First-principles data

crystal & symmetry & case & method & remark & result \\
\hline
Sr2Ag2Ga & C2/c, No. 15 & (100) face, d_slab = 20.0 Å & HISS & - & D(E) averaged from about 0.2 eV below to about 0.2 eV above EF 0.453 states/eV per atom \\
ScTiNi & Pnma & (001) surface, 3.7 Å film & r2SCAN+rVV10 & - & D(E) averaged from about 0.2 eV below to about 0.2 eV above EF 1.453 states/eV per atom \\
Pt2Au & I4/mmm, No. 139 & (110) face, d_slab = 7.9 Å & DFT-r2SCAN & - & D(E) averaged from about 0.2 eV below to about 0.2 eV above EF 1.140 states/eV per atom \\
La3Zn2Sn2 & Immm, No. 71 & (100) face, d_slab = 8.9 Å & WC & - & D(E) averaged from about 0.2 eV below to about 0.2 eV above EF 1.184 states/eV per atom \\
Ca2PtPd & Fm-3m, No. 225 & (110) face, d_slab = 7.3 Å & HSEsol & doubtful & D(E) averaged from about 0.2 eV below to about 0.2 eV above EF 0.256 states/eV per atom \\
Fe5Rh & C2/m & (100) surface, 17.2 Å film & DFT-r2SCAN & - & D(E) averaged from about 0.2 eV below to about 0.2 eV above EF 0.507 states/eV per atom; spin polarization near the Fermi level -52.41 %; maximum site-projected spin moment 3.275 μ_B \\
Co2NiCu & I-4m2 & - & DFT-HSE06 & - & D(E) averaged from about 0.2 eV below to about 0.2 eV above EF 0.194 states/eV per atom; spin polarization near the Fermi level 7.63 %; maximum site-projected spin moment 2.096 μ_B \\
In2PAs & P4/mmm, No. 123 & (110) face, d_slab = 11.1 Å & DFT-PBEsol & doubtful & D(E) averaged from about 0.2 eV below to about 0.2 eV above EF 0.590 states/eV per atom \\
NiAu2 & I4/mmm, No. 139 & (110) face, d_slab = 4.0 Å & DFT-HSE06 & - & D(E) averaged from about 0.2 eV below to about 0.2 eV above EF 0.335 states/eV per atom; spin polarization near the Fermi level -8.52 %; maximum site-projected spin moment 1.041 μ_B \\
Zr4Sn2CN & P-3m1, No. 164 & - & TASK & - & D(E) averaged from about 0.2 eV below to about 0.2 eV above EF 0.364 states/eV per atom \\
VCu2 & P6/mmm, No. 191 & (10-10) face, d_slab = 10.7 Å & rev-vdW-DF2 & - & D(E) averaged from about 0.2 eV below to about 0.2 eV above EF 0.973 states/eV per atom \\
SrLa2P & R3m, No. 160 & - & r2SCAN-L & - & D(E) averaged from about 0.2 eV below to about 0.2 eV above EF 1.470 states/eV per atom; Fermi-surface average of vF 1.834 10⁵ m/s \\
WNi2Cu & P4/mmm, No. 123 & (110) face, d_slab = 3.8 Å & DFT-r2SCAN & - & D(E) averaged from about 0.2 eV below to about 0.2 eV above EF 1.014 states/eV per atom \\
MnFe3Co2 & Cmmm & (100) surface, 7.9 Å film & DFT-r2SCAN & - & D(E) averaged from about 0.2 eV below to about 0.2 eV above EF 0.636 states/eV per atom; spin polarization near the Fermi level -58.46 %; maximum site-projected spin moment 3.857 μ_B \\
CaY2Ru & - & (110) film, about 10 Å thick (on the ordered crystal's own axes), with Ba for the outermost Ca & DFT (LDA) & - & D(E) averaged from about 0.2 eV below to about 0.2 eV above EF 1.068 states/eV per atom \\
ZrCu3 & P63/mmc, No. 194 & (0001) face, d_slab = 10.4 Å & r2SCAN+SOC & - & D(E) averaged from about 0.2 eV below to about 0.2 eV above EF 0.727 states/eV per atom \\
Co2PtNi3 & Amm2, No. 38 & (010) face, d_slab = 3.9 Å & PBEsol+SOC & - & D(E) averaged from about 0.2 eV below to about 0.2 eV above EF 1.565 states/eV per atom; maximum site-projected spin moment 1.984 μ_B; largest single-atom μ_orb (magnitude) 0.229 μ_B \\
NiFe2Se4 & - & (001)-oriented slab, thickness ~10 Å, Te replacing the outermost Se atoms & DFT-r2SCAN & doubtful & D(E) averaged from about 0.2 eV below to about 0.2 eV above EF 0.654 states/eV per atom; spin polarization near the Fermi level -30.26 %; maximum site-projected spin moment 2.918 μ_B \\
MnCo8 & I4/mmm, No. 139 & - & DFT-r2SCAN & - & D(E) averaged from about 0.2 eV below to about 0.2 eV above EF 0.574 states/eV per atom; spin polarization near the Fermi level -53.50 %; maximum site-projected spin moment 3.537 μ_B \\
AuAsTe & C2/m & - & r2SCAN+rVV10 & - & D(E) averaged from about 0.2 eV below to about 0.2 eV above EF 0.282 states/eV per atom \\
AgCu3Al2 & P3m1, No. 156 & - & DFT-PBEsol & - & D(E) averaged from about 0.2 eV below to about 0.2 eV above EF 0.299 states/eV per atom; Hill-averaged shear modulus GH 41.03 GPa; polycrystalline Young's modulus (Hill) 111.1 GPa; elastic modulus C11 181.8 GPa; elastic modulus C12 108.8 GPa; elastic modulus C13 82.29 GPa \\
2H-VSe2 & P63/mmc & sheet, 3 layers & rVV10 & - & D(E) averaged from about 0.2 eV below to about 0.2 eV above EF 0.298 states/eV per atom; spin polarization near the Fermi level -61.91 %; maximum site-projected spin moment 0.961 μ_B; E_MCA (positive: easy axis, negative: easy plane) -0.155 meV atom⁻¹; magnetocrystalline anisotropy energy per unit film area (positive for an easy axis) -2.253 mJ/m²; element-resolved orbital moment for the most magnetic element -0.003 μ_B \\
IrNi5 & Amm2, No. 38 & (010) face, d_slab = 3.8 Å & DFT-HSE06 & - & D(E) averaged from about 0.2 eV below to about 0.2 eV above EF 0.237 states/eV per atom; spin polarization near the Fermi level -2.44 %; maximum site-projected spin moment 1.317 μ_B \\
Ta5Mo2 & C2/m, No. 12 & - & DFT-r2SCAN & - & D(E) averaged from about 0.2 eV below to about 0.2 eV above EF 0.846 states/eV per atom \\